Simulation summary

r²SCAN gives an In atom (neighbours O at 2.13, 2.19, 2.20, 2.23 and 2.32 Å; nearest metal In at 3.06 Å; 1.85 Å from the defect) with the most spin in its sphere at an O vacancy (charge +1; the missing O was bonded to 3 In; nearest metals In at 1.9 Å, In at 2.0 Å, In at 2.1 Å, In at 3.5 Å and In at 3.8 Å) in a-InZnO (In:Zn = 5:1) (remark: not checked against measurements; a learned potential made the glass; it may ionize in a larger cell; this method's Ga and In couplings were 30 to 70% too small in two measured radicals; the isotropic part lacks core polarization; this form is never the stable one in HSE06) a ¹¹⁵In isotropic hyperfine coupling constant of 1308 MHz, an A$_{min}$(¹¹⁵In) (hyperfine principal value of smallest magnitude) of 1270 MHz, a ¹¹⁵In hyperfine coupling tensor principal component (intermediate in magnitude) of 1272 MHz and a principal ¹¹⁵In hyperfine coupling constant of greatest magnitude of 1383 MHz. PBE0-D3(BJ)//ωB97X-D3(BJ) predicts that the dipolar dissociation (DD) channel e + AlCl₂(OCH₂CF₃) → Cl⁻ + [AlCl(OCH₂CF₃)]⁺ + e (gas phase, rearranged cation) (remark: not checked against measurements) has a thermochemical threshold at 0 K of 8.19 eV.